{"compound": "BaPtP", "space_group": "P213, No. 198", "method": "DFT-r2SCAN", "DOS within ~0.4 eV of EF [states/eV per atom]": 0.381}
{"compound": "Ti2SiGe", "space_group": "Pmmm", "method": "DFT (LDA)", "DOS within ~0.4 eV of EF [states/eV per atom]": 0.625}
{"compound": "Ti8C5", "space_group": "R-3m", "system": "neutral N interstitial, 26-atom cell", "method": "DFT-PBE", "remark": "doubtful: the average over energy may be far from the value at the Fermi level itself, and can even change the other way", "DOS within ~0.4 eV of EF [states/eV per atom]": 0.460}
{"compound": "GeSSe", "space_group": "P-3m1, No. 164", "method": "r2SCAN+D3(BJ)", "DOS within ~0.4 eV of EF [states/eV per atom]": 0.151}
{"compound": "CSi3", "space_group": "C2/m, No. 12", "method": "DFT-r2SCAN", "DOS within ~0.4 eV of EF [states/eV per atom]": 0.115}
{"compound": "SnReS4", "space_group": "P-6m2, No. 187", "method": "DFT (LDA)", "DOS within ~0.4 eV of EF [states/eV per atom]": 0.353}
{"compound": "TiTaAlC", "space_group": "P-3m1, No. 164", "system": "Si(Al), 1 out of 8", "method": "optB86b-vdW", "DOS within ~0.4 eV of EF [states/eV per atom]": 0.331}
{"compound": "ordered Hf0.25Zr0.75N", "space_group": "Cmmm, No. 65", "system": "P(N) (next to 2 Hf and 4 Zr), doped with 25% phosphorus", "method": "WC", "DOS within ~0.4 eV of EF [states/eV per atom]": 0.326}
{"compound": "SnSb2S2Te2", "space_group": "R-3m, No. 166", "method": "optB88-vdW", "remark": "doubtful: the average over energy may be far from the value at the Fermi level itself, and can even change the other way", "DOS within ~0.4 eV of EF [states/eV per atom]": 0.361}
{"compound": "TiAlGa2O6", "space_group": "R3", "method": "DFT-r2SCAN", "remark": "doubtful", "DOS within ~0.4 eV of EF [states/eV per atom]": 0.271, "spin polarisation of the electronic states near the Fermi level [%]": 99.43}
{"compound": "B2 nickel monoaluminide", "space_group": "Pm-3m, No. 221", "method": "LAK", "DOS within ~0.4 eV of EF [states/eV per atom]": 0.440}
{"compound": "TaNbN", "space_group": "P31m, No. 157", "method": "TPSS", "DOS within ~0.4 eV of EF [states/eV per atom]": 0.400}
{"compound": "MnAsS3", "system": "atomically thin sheet", "method": "DFT-PBEsol", "remark": "not the ground state", "DOS within ~0.4 eV of EF [states/eV per atom]": 0.529, "spin polarisation of the electronic states near the Fermi level [%]": -72.96, "highest spin moment of any atom [μB]": 2.119}
{"compound": "Chevrel-phase lanthanum molybdenum sulfide", "system": "Se(S) (4-fold site), 1 out of 16", "method": "DFT-PBE", "remark": "doubtful", "DOS within ~0.4 eV of EF [states/eV per atom]": 0.302}
{"compound": "HfPtTe4", "space_group": "C2/m, No. 12", "method": "r2SCAN+rVV10", "DOS within ~0.4 eV of EF [states/eV per atom]": 0.364}
{"compound": "Co3Pt2Al", "space_group": "P2/m, No. 10", "method": "DFT-PBEsol", "DOS within ~0.4 eV of EF [states/eV per atom]": 1.215, "spin polarisation of the electronic states near the Fermi level [%]": -62.65, "highest spin moment of any atom [μB]": 1.642}
{"compound": "TiHfCN", "space_group": "R3m, No. 160", "system": "O(N), doped with 25% oxygen", "method": "optB88-vdW", "DOS within ~0.4 eV of EF [states/eV per atom]": 0.325}
{"compound": "LaAg2", "space_group": "Fd-3m, No. 227", "method": "TPSS", "DOS within ~0.4 eV of EF [states/eV per atom]": 0.990}
{"compound": "AuCu3-type YPt3", "system": "Pt(Y)×, supercell size: 32 atoms", "method": "LAK", "remark": "doubtful", "DOS within ~0.4 eV of EF [states/eV per atom]": 0.722}
{"compound": "Cu", "space_group": "I4/mmm", "system": "neutral Cu interstitial, under -0.8% of biaxial strain in the (001) plane, 27-atom cell", "method": "DFT-PBE", "remark": "doubtful", "DOS within ~0.4 eV of EF [states/eV per atom]": 0.272}
{"compound": "Cu3Al", "space_group": "P4/mmm, No. 123", "method": "PBE+D3(BJ)", "DOS within ~0.4 eV of EF [states/eV per atom]": 0.292}
{"compound": "Ti2S3Se", "space_group": "P3m1", "system": "neutral Se vacancy, 24-atom cell", "method": "optB86b-vdW", "remark": "doubtful: the average over energy may be far from the value at the Fermi level itself, and can even change the other way", "DOS within ~0.4 eV of EF [states/eV per atom]": 0.469}
{"compound": "FeB-type TiSi", "space_group": "Pnma", "system": "Mg substituting for Ti, 6.25% Mg", "method": "DFT-PBE", "DOS within ~0.4 eV of EF [states/eV per atom]": 0.426}
{"compound": "1T-tantalum disulfide", "system": "Sc(Ta), doped with 25% scandium", "method": "r2SCAN+D3(BJ)", "DOS within ~0.4 eV of EF [states/eV per atom]": 0.310}